First-principles data

| Crystal | Symmetry | System | Theory | Remark | Result |
|---|---|---|---|---|---|
| reaction Ir(cod)Cp(g) + 69/2 O3(g) → Ir(s) + 13 CO2(g) + 69/2 O2(g) + 17/2 H2O(g) | - | cod: 1,5-cyclooctadiene | ωB97M-V with measured sublimation enthalpies | this method missed its lab check | reaction enthalpy at 298 K -140.23 eV |
| titanium disilicide | Fddd, no. 70 | interstitial Ir (Ir_i) diffusion, cell setting with a < b < c | DFT-r2SCAN | not checked against measurements | migration barrier (in all three dimensions) 1.23 eV; solution energy at the highest saddle (against bulk Ir) 2.71 eV |
| S/Mo(110) at a coverage of 7.2 atoms/nm² | - | recoil ejection of S from the surface, outward normal impulse on the sulfur atom, bound to the surface via 4 molybdenum neighbors and recessed 0.01 Å from the highest atom, 0.84 nm² simulation cell at 0 K | r2SCAN molecular dynamics | this method missed its lab check on differences between elements' cohesive energies | threshold recoil energy 6.18 eV; ratio of the threshold recoil energy to the frozen-atom removal energy 1.04 |
| hexagonal La2O3(0001) hydroxylated to 10.0 OH/nm² | - | reaction O-H* + O-Zr(NMe2)3* → (O)2Zr(NMe2)2* + HNMe2 (later ligand exchange; following O-H* + Zr(NMe2)4 → O-Zr(NMe2)3* + HNMe2; the grafted Zr is bonded to one O and two OH of the surface), periodic surface cell, 1.20 nm² | transition-state theory on ωB97M-V//r2SCAN+rVV10 | r2SCAN+rVV10 missed its lab check on barriers | log10 of the rate constant of crossing the barrier in s⁻¹ (100 °C) 9.0; log10 of the rate constant of crossing the barrier in s⁻¹ (200 °C) 9.8; log10 of the rate constant of crossing the barrier in s⁻¹ (300 °C) 10.3; log10 of the rate constant of crossing the barrier in s⁻¹ (400 °C) 10.6 |
| O at a subsurface interstitial site of Ti(0001) | - | 1.9 O/nm², most stable site at a depth of 2.15–4.3 Å | rev-vdW-DF2 | magnetic, but relaxed without spin | height of O above the clean surface's top atoms -3.34 Å; distance from O to the nearest Ti 2.08 Å; Bader charge of O -1.44 e |
| bare (0001) β-Si3N4 | - | C atom (bonded to 3 C and Ru) of intact adsorbed Ru(EtCp)2, θ = 0.67 nm⁻² | PBEsol ΔSCF on r2SCAN+rVV10 geometries | its lab check passed, but had no case like this; the surface is metastable, as it has a lower form; partly dissociated, with a bond stretched by over 18%; less sure, as electrons probably drifted into a level that the hole pulls down | core-level C 1s binding energy (from the vacuum level of the adsorbate-free surface, calibrated to one measured line) 291.05 eV |
| HZO | Pc, no. 7 | Al-for-Zr substitution complexed with an Y-for-Hf substitution, polar orthorhombic phase, Hf and Zr in alternate (001) planes, charge -2, atom: O with 1 Al at 1.86 Å, 1 Zr at 2.09 Å and 1 Y at 2.30 Å, 1.9 Å from the defect | DFT-r2SCAN | - | Bader charge of O (ground state) -1.45 e; change in the Bader charge of O (from the perfect crystal) -0.13 e |
| (110) face of GaAs whose topmost Ga atoms each carry one OH and whose topmost As atoms each carry one H | - | band of the symmetric C-H stretch of CH3 bonded to Si (3 modes per cell) at the reacting site after the step O-H* + SiMe3(NMe2) → O-SiMe3* + HNMe2, supercell cross-section 1.4 nm² | DFT-PBEsol | not checked against measurements; the product may have lower forms | infrared intensity (per cell, field normal to the surface) 1.3 km/mol |